{"formula": "(100)-oriented Si3CGe2 surface", "sg": "I-4m2, tetragonal", "case": "7.2 Å thin film", "xc": "PBEsol", "surface energy [J/m²]": 1.02}
{"formula": "Fe3Co", "sg": "Cmmm", "case": "(010) surface, 4.0 Å film", "xc": "EAM (force field)", "surface energy [J/m²]": 1.61}
{"formula": "(100)-oriented ordered Ta0.5Nb0.5P surface", "sg": "Imm2, orthorhombic", "case": "6.7 Å thin film", "xc": "PBEsol", "remark": "doubtful: it includes the strain energy of another functional's geometry", "surface energy [J/m²]": 2.98}
{"formula": "(110)-oriented MgTi surface", "sg": "Pm-3m, cubic", "case": "9.4 Å thin film", "xc": "r2SCAN", "surface energy [J/m²]": 1.24}
{"formula": "WTiO4", "sg": "Cmmm", "case": "(010) surface, 10.4 Å film", "xc": "vdW-DF-C09", "surface energy [J/m²]": 1.29}
{"formula": "PtSi4", "sg": "P4/nbm", "case": "(101) surface, 5.4 Å film", "xc": "PBE", "surface energy [J/m²]": 0.78}
{"formula": "Rh", "sg": "Fm-3m", "case": "(001) surface, 9.6 Å film", "xc": "PW91", "remark": "doubtful: it includes the strain energy of another functional's geometry", "surface energy [J/m²]": 2.31}
{"formula": "PtNiTe2", "sg": "R3m", "case": "(11-20) surface, 5.8 Å film", "xc": "PBE", "remark": "doubtful: it includes the strain energy of another functional's geometry", "surface energy [J/m²]": 0.41}